DFT results

At the PET-OMAD-S (machine-learned potential) level, ordered Ta0.5Nb0.5W (space group Fm-3m, #225) shows a bulk modulus B of 224 GPa.